At the r2SCAN shifted to the HSE06 gap level, Ga₂Mg₂CaN₄ (Cm) shows a direct absorption edge (α = 1 μm⁻¹) of 2.90 eV, a calculated absorption edge offset above Eg of 0.03 eV, a direct absorption edge (α = 10 μm⁻¹) of 3.80 eV, a coefficient of direct absorption for 589 nm light of 0.00 per μm and an ideal solar cell efficiency η (thickness L = 0.5 μm, direct absorption) of 5.7 %. At the r2SCAN+rVV10 level, Ba₂SiSe₂S₂ (P2₁/m) shows a bulk elastic modulus of 35 GPa. According to r2SCAN, SnAu₄Y (P6/mmm) has a main component Vzz of the EFG tensor at Y of -2.07 ×10²¹ V/m², a quadrupole asymmetry parameter for yttrium of 0.00, a main component Vzz of the EFG tensor at Sn of -23.6 ×10²¹ V/m² and a quadrupole asymmetry parameter for tin of 0.00. At the r2SCAN level, Ag₃Pd₁₂Mg (P4/mmm) shows an imaginary dielectric function ε2 (interband only) at 0.5 eV of 69, an imaginary dielectric function ε2 (interband only) at 0.75 eV of 33, an imaginary dielectric function ε2 (interband only) at 1 eV of 33, an imaginary dielectric function ε2 (interband only) at 1.25 eV of 25, an imaginary dielectric function ε2 (interband only) at 1.5 eV of 20 and an imaginary dielectric function ε2 (interband only) at 2 eV of 16.